Simulation summary

Calculations on cubic intermetallic Th$_{2}$NiRu (space group Fm$\bar{3}$m) with r2SCAN yield a crystallographic density D$_{x}$ of 11.89 g/cm3, a signed distance to the hull of all other phases (positive above) of 234 meV/atom, an energy of cohesion of 5.96 eV per atom and a total density of states (TDOS) at E$_{F}$ of 0.91 per eV per atom.

With r2SCAN, we obtain for trirutile MoCr$_{2}$O$_{6}$ a shear modulus G of 109 GPa and a Young modulus of 282 GPa.

With r2SCAN, we obtain for the (10-2) surface of FeGaO4 (space group P21/c) a specific surface energy of 1.4 J m⁻².

Calculations on MgHgSe2 (space group I-42d) with HSE06 yield a calculated minimum direct energy gap of 1.65 eV and a calculated band-gap energy (incl. SOC) of 1.54 eV.